hybrid DFT (HSE06) run on Nb2RuIrO8 (Imm2), +1% biaxial strain parallel to (001) finished: theoretical energy gap = 1.4 eV
PET-OMat-S+D3(BJ) (machine-learned potential) run on InGa3Al3As7 (R3m), -2.25% (0001) biaxial strain, out-of-plane dimension fixed finished: total energy per atom referenced to zero strain = 12.95 meV per atom, mean in-plane stress (negative in compression) = -4.067 GPa
HSE06+BSE run on C7H9N (C2/c), under 1.5 GPa finished: lowest direct exciton binding energy = 2.357 eV, optical gap (lowest bright exciton) = 3.780 eV, refractive index n at 589 nm with electron-hole interaction = 1.881
DFT (r2SCAN) run on TaCo (Pm-3m), -2% biaxial strain parallel to (001) (remark: not the ground state) finished: density of states within about 0.2 eV of the Fermi energy = 0.331 states/eV per atom, mean Fermi speed = 4.719 10⁵ m/s, spin polarization near the Fermi level = 39.97 %, largest single-site spin moment (m_max) = 1.662 μ_B
MACE-MPA-0 (machine-learned potential) run on SnSb2O6 (P-31m) finished: E_form = -1.6 eV atom⁻¹
DFT (r2SCAN) run on Al5Ga2P6As (R3m), under 4 GPa finished: theoretical minimum direct band gap = 2.393 eV
DFT (r2SCAN) run on In4S2SeTe3 (Imm2), on the lattice of Sb4S2SeTe3 finished: density of states within about 0.2 eV of the Fermi energy = 0.449 states/eV per atom
SevenNet-0 (machine-learned potential) run on FeIr4Ni2Pd (Pm) finished: incompressibility = 266 GPa
GAM run on Ge2Mg2S3Te (Cm) (remark: doubtful: it includes the strain energy of another functional's geometry) finished: E_form = -0.3 eV atom⁻¹
hybrid DFT (HSE06) run on lead(IV) oxide (PbO2) (C2/m) finished: theoretical energy gap = 0.7 eV [experiment: PbO2 (β, P42/mnm): optical gap = 1.7 eV]
MACE-MPA-0 (machine-learned potential) run on LaIrSbO6 (P312) finished: frequency of the lowest Γ-point optical mode (negative values denote imaginary frequencies) = 106.3 cm^-1
DFT (r2SCAN) run on MnCo3Ga2 (P-3m1), under 6 GPa finished: total magnetic moment per atom = 0.8 μB/atom
MACE-MPA-0 (machine-learned potential) run on SnSi7C2 (Cm), +0.8% biaxial strain parallel to (001) finished: total energy per atom referenced to zero strain = 0.887 meV per atom, mean in-plane stress (negative in compression) = 1.025 GPa
PET-OMat-S (machine-learned potential) run on BaPdSi (P2_13) finished: mean atomic volume = 26 Å^3/atom
r2SCAN+D4 run on La2BiAs (P4/mmm) finished: E_form = -1.5 eV atom⁻¹
DFT-PBEsol run on AgZn2GaO4 (I-42m), under 16 GPa finished: mean atomic volume = 11 Å^3/atom
WC run on V2Au3Zn (P4/mmm) (remark: not the ground state; doubtful) finished: density of states within about 0.2 eV of the Fermi energy = 0.968 states/eV per atom
r2SCAN+rVV10 run on HfTa2SnSe8 (P2/m) finished: density of states within about 0.4 eV of the Fermi energy = 0.214 states/eV per atom
DFT (r2SCAN) run on Cu3Ni3Sn2 (Pm), -2.4% biaxial strain in the (010) plane finished: density of states within about 0.2 eV of the Fermi energy = 0.430 states/eV per atom, total energy per atom referenced to zero strain = 13.69 meV per atom, mean in-plane stress (negative in compression) = -7.104 GPa
DFT (r2SCAN) run on calcium metavanadate (CaV2O6) (C2/m), +2.4% biaxial strain parallel to (001) finished: theoretical minimum direct band gap = 3.138 eV
DFT-PBEsol run on strontium zinc oxide (SrZnO2) (R-3m) finished: hole eff. mass (directional harmonic avg.) = 1.321 m₀, Hill-averaged shear modulus GH = 14.63 GPa, E_Hill = 40.81 GPa, stiffness matrix element C11 = 83.76 GPa, stiffness matrix element C12 = 35.47 GPa
DFT-PBEsol run on In2Pd6B (Fm-3m) finished: density of states within about 0.2 eV of the Fermi energy = 0.387 states/eV per atom, Hill-averaged shear modulus GH = 38.86 GPa, E_Hill = 108.5 GPa, stiffness matrix element C11 = 222.3 GPa, stiffness matrix element C12 = 151.2 GPa, stiffness matrix element C44 = 41.22 GPa
DFT-PBEsol run on BaCaZnS3 (Cmcm) finished: theoretical minimum direct band gap = 2.163 eV
DFT (r2SCAN) run on ZnCu2O3 (Cmmm) finished: mean atomic volume = 10 Å^3/atom